{"compound": "Co₆Cu(112̄0) surface", "space_group": "R3̄m, no. 166", "system": "6.1 Å slab", "method": "SevenNet-l3i5 (machine-learned potential)", "surface energy [J m-2]": 2.68}